r²SCAN gives W substituting for Al at the Σ5 (310)[001] symmetric tilt grain boundary in L12 Al3Sc (substituting on the most compressed Al site, one solute atom per 1.06 nm²) (remark: not checked against measurements) a solute segregation energy, referenced to a substitutional site in bulk Al3Sc (negative values favour segregation) of 0.09 eV.